| Formula | Symmetry | System | Functional | Result |
|---|---|---|---|---|
| TaMoN | #129 | Cd_Ta, 1/8 substitution | DFT (PBEsol) | substitution energy 3.78 eV |
| Fe4CoSi | P4/mmm | (110) surface, 7.9 Å film | PBEsol+DMFT | maximum PM-phase persistent d-shell moment 2.512 μ_B; max. d-shell μ_inst 2.752 μ_B |